DFT results

DFT-r2SCAN predicts that Co2 Pd1 Sc4 Zn1 in R3̄m (spin polarization neglected) (remark: doubtful: it includes the strain energy of another functional's geometry) has an energy relative to the ferromagnetic start of 174.6 meV per Co atom.
DFT-r2SCAN gives Al1 C2 Pb1 Ti4 in P6̄m2 a density of states within about 0.2 eV of the Fermi level of 0.335 states/eV per atom.
GFN1-xTB (tight binding) predicts that Sn9Si7 in P3m1 (+1.5% biaxial strain in the (0001) plane) has a volume of 28.7 Å³/atom.
SCAN gives Ca1 Ge1 O8 Se2 in R3̄m (remark: doubtful: it includes the strain energy of another functional's geometry) an energy of formation of -1.23 eV/atom.
MACE-MPA-0 (machine-learned potential) predicts that Ba2 Cl2 Cu1 O2 in I4/mmm has a volume of 21.7 Å³/atom.
DFT-r2SCAN gives Cs2 H1 I1 in P4/mbm ((001)-plane biaxial strain: +1%) (remark: doubtful) a hole mass (harmonic mean over directions) of 3.305 m_e.
DFT-PBEsol gives KBaHgSb in P4/nmm a volume of 34.9 Å³/atom.
DFT (LDA) gives Co2 Nb1 Sb1 in Fm3̄m an energy of formation of -0.08 eV/atom.